Simulation summary

Task: estimate the DFT (r2SCAN) result for triclinic B3 C4 Tm4 [P1̄].
Answer: intermediate principal plasma energy normalized to the largest 0.90, total solar absorptance of a smooth, flat surface 61 %, daylight transmittance at a film thickness of 10 nm 47 %, Q_LSP (−ε′/ε″) at 633 nm 0.00, R at 633 nm 31 % and polarised reflectance contrast ΔR at 633 nm 18 points